formula & space group & method & remark & result \\
\hline
orthorhombic Ni$_{4}$CaGe & Cmmm & DFT-r2SCAN & - & average Bader charge of Ca 1.36 e; average Bader charge of Ni -0.29 e; average Bader charge of Ge -0.18 e \\
tetragonal Re$_{3}$Sc$_{2}$Si$_{4}$ & P4$_{1}$2$_{1}$2 & DFT-r2SCAN & - & D(E$_{F}$) 0.25 per eV per atom \\
trigonal Sn$_{2}$Nb$_{3}$TiB$_{2}$ & P3m1 & DFT-r2SCAN & - & average atomic basin volume of titanium from Bader analysis 10.4 Å3; average atomic basin volume of niobium from Bader analysis 14.6 Å3; average atomic basin volume of tin from Bader analysis 24.9 Å3; average atomic basin volume of boron from Bader analysis 13.1 Å3 \\
tetragonal AuPd$_{7}$Ge$_{2}$ & I4/mmm & DFT-r2SCAN & metallic, and in good metals electrons carry most of the heat & ratio of bulk to shear moduli (K/G) 3.41; speed of longitudinal sound waves 4.47 km/s; speed of sound (transverse waves) 2.05 km/s; average sound velocity 2.31 km/s; Debye temperature (Θ$_{D}$) 273 K; minimum lattice thermal conductivity 0.75 W/(m K) \\
tetragonal Zr$_{5}$SbAs$_{2}$ & I4/mcm & DFT-r2SCAN & - & formation energy from the elements -1.06 eV per atom \\
YCoIn2 & Cmcm & DFT-r2SCAN & - & bulk modulus B$_{0}$ 76 GPa \\
monoclinic V$_{2}$ThO$_{6}$ & C2/m & r2SCAN+U & - & electron density-of-states effective mass 6.2 m_0; electron effective density of states (Nc) at 300 K 3.8e+20 cm^-3; E(next same-spin CB) − E(lowest CB) 0.05 eV; absolute energy difference between the majority- and minority-spin conduction band edges 0.75 eV; hole effective mass 2.5 m_0; hole DOS effective mass 1.4 m_0 \\
orthorhombic IrRhCoFe & Pmmm & DFT-r2SCAN & - & number of electrons in occupied 3d states per Fe atom 6.4; occupied Fe 3d band centre relative to E$_{F}$ -3.63 eV; number of electrons in occupied 3d states per Co atom 7.5; occupied Co 3d band centre relative to E$_{F}$ -3.08 eV; number of electrons in occupied 4d states per Rh atom 8.4; occupied Rh 4d band centre relative to E$_{F}$ -2.91 eV \\
tetragonal Ni$_{4}$TiZr$_{2}$Sb$_{4}$ & I$\bar{4}$2m & DFT-r2SCAN & - & electron effective mass m* 0.93 m_0 \\
monoclinic MnCo$_{4}$Ba$_{5}$O$_{14}$ & P2$_{1}$ & r2SCAN+U & - & EFG tensor eigenvalue V$_{zz}$ for Mn -1.66 ×10²¹ V/m²; EFG asymmetry (Mn) 0.12; modulus of the manganese nuclear quadrupole coupling e²Qq/h 13.2 MHz; highest zero-field quadrupole resonance frequency of the Mn nuclei 3.96 MHz \\
tetragonal CdCu$_{2}$O$_{4}$ & I4$_{1}$/amd & r2SCAN shifted to the HSE06 gap & - & n(E ⊥ c) at 589 nm 2.80; real part of the refractive index for E ∥ c at 589 nm 2.02 \\
orthorhombic ZnAu$_{6}$Ti$_{5}$ & Immm & DFT-r2SCAN & - & formation energy from the elements -0.40 eV per atom \\